Simulation summary

Within PBEsol + Boltzmann transport with a constant mean free path, In2Au2Ba in Pnma, orthorhombic (r2SCAN-relaxed structure, b < a < c) (remark: not checked against measurements) is found to have a transverse orbital magnetoresistance Δρ/ρ (averaged over three axes, with field times mean free path at 100 T nm) of 5.3 %, a transverse orbital magnetoresistance Δρ/ρ (averaged over three axes, with field times mean free path at 1000 T nm) of 100 %, a longitudinal orbital magnetoresistance Δρ/ρ (averaged over three axes, with field times mean free path at 100 T nm) of 2.6 % and a longitudinal orbital magnetoresistance Δρ/ρ (averaged over three axes, with field times mean free path at 1000 T nm) of 36 %.

Within PBEsol + Boltzmann transport with a constant mean free path, AgMgLa in P-62m, hexagonal (at the r2SCAN equilibrium geometry) (remark: not checked against measurements) is found to have a transverse orbital magnetoresistance Δρ/ρ (averaged over three axes, with field times mean free path at 100 T nm) of 2.2 %, a transverse orbital magnetoresistance Δρ/ρ (averaged over three axes, with field times mean free path at 1000 T nm) of 65 %, a longitudinal orbital magnetoresistance Δρ/ρ (averaged over three axes, with field times mean free path at 100 T nm) of 1.3 % and a longitudinal orbital magnetoresistance Δρ/ρ (averaged over three axes, with field times mean free path at 1000 T nm) of 23 %.

Within HSE06 + Boltzmann transport with a constant mean free path, bcc Ca (at the r2SCAN equilibrium geometry) (remark: not checked against measurements; the lattice has imaginary phonons at 295 K in one or more functionals) is found to have a transverse orbital magnetoresistance Δρ/ρ (averaged over three axes, with field times mean free path at 100 T nm) of 2.8 %, a transverse orbital magnetoresistance Δρ/ρ (averaged over three axes, with field times mean free path at 1000 T nm) of 47 %, a longitudinal orbital magnetoresistance Δρ/ρ (averaged over three axes, with field times mean free path at 100 T nm) of 2.3 % and a longitudinal orbital magnetoresistance Δρ/ρ (averaged over three axes, with field times mean free path at 1000 T nm) of 37 %.

Ca2Pd3Ge in R-3m (r2SCAN structure) was studied in r2SCAN with spin–orbit coupling + Boltzmann transport with a constant mean free path (remark: not checked against measurements), where its transverse orbital magnetoresistance Δρ/ρ (averaged over three axes, with field times mean free path at 100 T nm) equals 2.2 %, its transverse orbital magnetoresistance Δρ/ρ (averaged over three axes, with field times mean free path at 1000 T nm) equals 62 %, its longitudinal orbital magnetoresistance Δρ/ρ (averaged over three axes, with field times mean free path at 100 T nm) equals 1.1 % and its longitudinal orbital magnetoresistance Δρ/ρ (averaged over three axes, with field times mean free path at 1000 T nm) equals 27 %.

IrLaSi3 in I4mm, tetragonal (at the r2SCAN equilibrium geometry) was studied in HSE06 + Boltzmann transport with a constant mean free path (remark: not checked against measurements), where its transverse orbital magnetoresistance Δρ/ρ (averaged over three axes, with field times mean free path at 100 T nm) equals 0.81 %, its transverse orbital magnetoresistance Δρ/ρ (averaged over three axes, with field times mean free path at 1000 T nm) equals 31 %, its longitudinal orbital magnetoresistance Δρ/ρ (averaged over three axes, with field times mean free path at 100 T nm) equals 0.29 % and its longitudinal orbital magnetoresistance Δρ/ρ (averaged over three axes, with field times mean free path at 1000 T nm) equals 9.9 %.

Within HSE06 + Boltzmann transport with a constant mean free path, LaPt2B2C in I4/mmm (r2SCAN structure) (remark: not checked against measurements) is found to have a transverse orbital magnetoresistance Δρ/ρ (averaged over three axes, with field times mean free path at 100 T nm) of 1.6 %, a transverse orbital magnetoresistance Δρ/ρ (averaged over three axes, with field times mean free path at 1000 T nm) of 32 %, a longitudinal orbital magnetoresistance Δρ/ρ (averaged over three axes, with field times mean free path at 100 T nm) of 0.66 % and a longitudinal orbital magnetoresistance Δρ/ρ (averaged over three axes, with field times mean free path at 1000 T nm) of 19 %.

Within PBEsol + Boltzmann transport with a constant mean free path, Sn3Ca in Pm-3m, cubic (at the r2SCAN equilibrium geometry) (remark: not checked against measurements; the lattice has imaginary phonons at 295 K in one or more functionals) is found to have a transverse orbital magnetoresistance Δρ/ρ (averaged over three axes, with field times mean free path at 100 T nm) of 7.6 %, a transverse orbital magnetoresistance Δρ/ρ (averaged over three axes, with field times mean free path at 1000 T nm) of 140 %, a longitudinal orbital magnetoresistance Δρ/ρ (averaged over three axes, with field times mean free path at 100 T nm) of 2.3 % and a longitudinal orbital magnetoresistance Δρ/ρ (averaged over three axes, with field times mean free path at 1000 T nm) of 24 %.

Within r2SCAN + Boltzmann transport with a constant mean free path, ThCr2Si2-type Co2SrSi2 (at the r2SCAN equilibrium geometry) (remark: not checked against measurements) is found to have a transverse orbital magnetoresistance Δρ/ρ (averaged over three axes, with field times mean free path at 100 T nm) of 0.51 %, a transverse orbital magnetoresistance Δρ/ρ (averaged over three axes, with field times mean free path at 1000 T nm) of 15 %, a longitudinal orbital magnetoresistance Δρ/ρ (averaged over three axes, with field times mean free path at 100 T nm) of 0.085 % and a longitudinal orbital magnetoresistance Δρ/ρ (averaged over three axes, with field times mean free path at 1000 T nm) of 1.8 %.

Within PBEsol + Boltzmann transport with a constant mean free path, cubic Laves phase LaAl2 in Fd-3m, cubic (at the r2SCAN equilibrium geometry) (remark: not checked against measurements) is found to have a transverse orbital magnetoresistance Δρ/ρ (averaged over three axes, with field times mean free path at 100 T nm) of 1.8 %, a transverse orbital magnetoresistance Δρ/ρ (averaged over three axes, with field times mean free path at 1000 T nm) of 36 %, a longitudinal orbital magnetoresistance Δρ/ρ (averaged over three axes, with field times mean free path at 100 T nm) of 0.59 % and a longitudinal orbital magnetoresistance Δρ/ρ (averaged over three axes, with field times mean free path at 1000 T nm) of 13 %.

Within r2SCAN + Boltzmann transport with a constant mean free path, V2La3N6 in I4/mmm, tetragonal (at the r2SCAN equilibrium geometry) (remark: not checked against measurements) is found to have a transverse orbital magnetoresistance Δρ/ρ (averaged over three axes, with field times mean free path at 100 T nm) of 1.3 %, a transverse orbital magnetoresistance Δρ/ρ (averaged over three axes, with field times mean free path at 1000 T nm) of 38 %, a longitudinal orbital magnetoresistance Δρ/ρ (averaged over three axes, with field times mean free path at 100 T nm) of 0.54 % and a longitudinal orbital magnetoresistance Δρ/ρ (averaged over three axes, with field times mean free path at 1000 T nm) of 9.3 %.

chalcopyrite CuTlSe2 (at the r2SCAN equilibrium geometry) was studied in HSE06 + Boltzmann transport with a constant mean free path (remark: not checked against measurements; its Fermi surface is small, so slight doping could change this greatly; it has a gap, or nearly one, in some functional, so may be no metal), where its transverse orbital magnetoresistance Δρ/ρ (averaged over three axes, with field times mean free path at 100 T nm) equals 9.8 %, its transverse orbital magnetoresistance Δρ/ρ (averaged over three axes, with field times mean free path at 1000 T nm) equals 500 %, its longitudinal orbital magnetoresistance Δρ/ρ (averaged over three axes, with field times mean free path at 100 T nm) equals 0.94 % and its longitudinal orbital magnetoresistance Δρ/ρ (averaged over three axes, with field times mean free path at 1000 T nm) equals 7.3 %.

Rh2Ta in Pnma, orthorhombic (r2SCAN-relaxed structure, b < a < c) was studied in r2SCAN with spin–orbit coupling + Boltzmann transport with a constant mean free path (remark: not checked against measurements), where its transverse orbital magnetoresistance Δρ/ρ (averaged over three axes, with field times mean free path at 100 T nm) equals 2.9 %, its transverse orbital magnetoresistance Δρ/ρ (averaged over three axes, with field times mean free path at 1000 T nm) equals 89 %, its longitudinal orbital magnetoresistance Δρ/ρ (averaged over three axes, with field times mean free path at 100 T nm) equals 0.85 % and its longitudinal orbital magnetoresistance Δρ/ρ (averaged over three axes, with field times mean free path at 1000 T nm) equals 15 %.

NiLa in Cmcm, orthorhombic (r²SCAN meta-GGA geometry, axes labelled b, c, a from longest to shortest) was studied in PBEsol + Boltzmann transport with a constant mean free path (remark: not checked against measurements), where its transverse orbital magnetoresistance Δρ/ρ (averaged over three axes, with field times mean free path at 100 T nm) equals 1.4 %, its transverse orbital magnetoresistance Δρ/ρ (averaged over three axes, with field times mean free path at 1000 T nm) equals 30 %, its longitudinal orbital magnetoresistance Δρ/ρ (averaged over three axes, with field times mean free path at 100 T nm) equals 0.89 % and its longitudinal orbital magnetoresistance Δρ/ρ (averaged over three axes, with field times mean free path at 1000 T nm) equals 19 %.

Within LAK + Boltzmann transport with a constant mean free path, Ru2LuSi2 in I4/mmm, tetragonal (at the r2SCAN equilibrium geometry) (remark: not checked against measurements) is found to have a transverse orbital magnetoresistance Δρ/ρ (averaged over three axes, with field times mean free path at 100 T nm) of 0.39 %, a transverse orbital magnetoresistance Δρ/ρ (averaged over three axes, with field times mean free path at 1000 T nm) of 16 %, a longitudinal orbital magnetoresistance Δρ/ρ (averaged over three axes, with field times mean free path at 100 T nm) of 0.16 % and a longitudinal orbital magnetoresistance Δρ/ρ (averaged over three axes, with field times mean free path at 1000 T nm) of 7.8 %.

Within LAK + Boltzmann transport with a constant mean free path, epsilon1-Cu3Ge (r²SCAN meta-GGA geometry, axes labelled b, c, a from longest to shortest) (remark: not checked against measurements) is found to have a transverse orbital magnetoresistance Δρ/ρ (averaged over three axes, with field times mean free path at 100 T nm) of 2.3 %, a transverse orbital magnetoresistance Δρ/ρ (averaged over three axes, with field times mean free path at 1000 T nm) of 43 %, a longitudinal orbital magnetoresistance Δρ/ρ (averaged over three axes, with field times mean free path at 100 T nm) of 1.2 % and a longitudinal orbital magnetoresistance Δρ/ρ (averaged over three axes, with field times mean free path at 1000 T nm) of 21 %.

SnGaCa in P63/mmc, hexagonal (at the r2SCAN equilibrium geometry) was studied in r2SCAN with spin–orbit coupling + Boltzmann transport with a constant mean free path (remark: not checked against measurements), where its transverse orbital magnetoresistance Δρ/ρ (averaged over three axes, with field times mean free path at 100 T nm) equals 2.8 %, its transverse orbital magnetoresistance Δρ/ρ (averaged over three axes, with field times mean free path at 1000 T nm) equals 74 %, its longitudinal orbital magnetoresistance Δρ/ρ (averaged over three axes, with field times mean free path at 100 T nm) equals 0.24 % and its longitudinal orbital magnetoresistance Δρ/ρ (averaged over three axes, with field times mean free path at 1000 T nm) equals 3.2 %.

fcc La (at the r2SCAN equilibrium geometry) was studied in PBEsol + Boltzmann transport with a constant mean free path (remark: not checked against measurements; the structure isn't fully relaxed; the lattice has imaginary phonons at 295 K in one or more functionals), where its transverse orbital magnetoresistance Δρ/ρ (averaged over three axes, with field times mean free path at 100 T nm) equals 1.3 %, its transverse orbital magnetoresistance Δρ/ρ (averaged over three axes, with field times mean free path at 1000 T nm) equals 33 %, its longitudinal orbital magnetoresistance Δρ/ρ (averaged over three axes, with field times mean free path at 100 T nm) equals 0.75 % and its longitudinal orbital magnetoresistance Δρ/ρ (averaged over three axes, with field times mean free path at 1000 T nm) equals 20 %.

Pb3Zr5 in P63/mcm, hexagonal (at the r2SCAN equilibrium geometry) was studied in PBEsol + Boltzmann transport with a constant mean free path (remark: not checked against measurements), where its transverse orbital magnetoresistance Δρ/ρ (averaged over three axes, with field times mean free path at 100 T nm) equals 2.4 %, its transverse orbital magnetoresistance Δρ/ρ (averaged over three axes, with field times mean free path at 1000 T nm) equals 55 %, its longitudinal orbital magnetoresistance Δρ/ρ (averaged over three axes, with field times mean free path at 100 T nm) equals 1.2 % and its longitudinal orbital magnetoresistance Δρ/ρ (averaged over three axes, with field times mean free path at 1000 T nm) equals 21 %.

Al2Ru3La5 in I213, cubic (at the r2SCAN equilibrium geometry) was studied in HSE06 + Boltzmann transport with a constant mean free path (remark: not checked against measurements), where its transverse orbital magnetoresistance Δρ/ρ (averaged over three axes, with field times mean free path at 100 T nm) equals 2.7 %, its transverse orbital magnetoresistance Δρ/ρ (averaged over three axes, with field times mean free path at 1000 T nm) equals 78 %, its longitudinal orbital magnetoresistance Δρ/ρ (averaged over three axes, with field times mean free path at 100 T nm) equals 1.5 % and its longitudinal orbital magnetoresistance Δρ/ρ (averaged over three axes, with field times mean free path at 1000 T nm) equals 27 %.

BaPd2P4 in I4/mmm (r2SCAN structure) was studied in r2SCAN with spin–orbit coupling + Boltzmann transport with a constant mean free path (remark: not checked against measurements), where its transverse orbital magnetoresistance Δρ/ρ (averaged over three axes, with field times mean free path at 100 T nm) equals 2.9 %, its transverse orbital magnetoresistance Δρ/ρ (averaged over three axes, with field times mean free path at 1000 T nm) equals 86 %, its longitudinal orbital magnetoresistance Δρ/ρ (averaged over three axes, with field times mean free path at 100 T nm) equals 0.86 % and its longitudinal orbital magnetoresistance Δρ/ρ (averaged over three axes, with field times mean free path at 1000 T nm) equals 20 %.

Ga2Zr in Cmmm, orthorhombic (r²SCAN meta-GGA geometry, axes labelled b, c, a from longest to shortest) was studied in HSE06 + Boltzmann transport with a constant mean free path (remark: not checked against measurements), where its transverse orbital magnetoresistance Δρ/ρ (averaged over three axes, with field times mean free path at 100 T nm) equals 2.3 %, its transverse orbital magnetoresistance Δρ/ρ (averaged over three axes, with field times mean free path at 1000 T nm) equals 54 %, its longitudinal orbital magnetoresistance Δρ/ρ (averaged over three axes, with field times mean free path at 100 T nm) equals 0.97 % and its longitudinal orbital magnetoresistance Δρ/ρ (averaged over three axes, with field times mean free path at 1000 T nm) equals 19 %.

Within r2SCAN + Boltzmann transport with a constant mean free path, α′-Ag3In in Pm-3m (r2SCAN structure) (remark: not checked against measurements) is found to have a transverse orbital magnetoresistance Δρ/ρ (averaged over three axes, with field times mean free path at 100 T nm) of 1.5 %, a transverse orbital magnetoresistance Δρ/ρ (averaged over three axes, with field times mean free path at 1000 T nm) of 38 %, a longitudinal orbital magnetoresistance Δρ/ρ (averaged over three axes, with field times mean free path at 100 T nm) of 1.1 % and a longitudinal orbital magnetoresistance Δρ/ρ (averaged over three axes, with field times mean free path at 1000 T nm) of 26 %.

Within PBEsol + Boltzmann transport with a constant mean free path, Y5S7 in C2/m, monoclinic (r2SCAN-relaxed structure, b < c < a) (remark: not checked against measurements) is found to have a transverse orbital magnetoresistance Δρ/ρ (averaged over three axes, with field times mean free path at 100 T nm) of 0.90 %, a transverse orbital magnetoresistance Δρ/ρ (averaged over three axes, with field times mean free path at 1000 T nm) of 46 %, a longitudinal orbital magnetoresistance Δρ/ρ (averaged over three axes, with field times mean free path at 100 T nm) of 0.19 % and a longitudinal orbital magnetoresistance Δρ/ρ (averaged over three axes, with field times mean free path at 1000 T nm) of 7.9 %.

Within r2SCAN with spin–orbit coupling + Boltzmann transport with a constant mean free path, Ta2N in P-31m (r2SCAN structure) (remark: not checked against measurements) is found to have a transverse orbital magnetoresistance Δρ/ρ (averaged over three axes, with field times mean free path at 100 T nm) of 0.38 %, a transverse orbital magnetoresistance Δρ/ρ (averaged over three axes, with field times mean free path at 1000 T nm) of 23 %, a longitudinal orbital magnetoresistance Δρ/ρ (averaged over three axes, with field times mean free path at 100 T nm) of 0.17 % and a longitudinal orbital magnetoresistance Δρ/ρ (averaged over three axes, with field times mean free path at 1000 T nm) of 9.6 %.